With PET-OMAD-S (machine-learned potential), we obtain for AuCu4In2Sn in Pmm2 (remark: doubtful: the cell and its end members may not have kept one structure) a formation energy referenced to the Pmm2 phases of AuCu₄Sn₃ and AuCu₄In₃ of -6.974 meV atom⁻¹.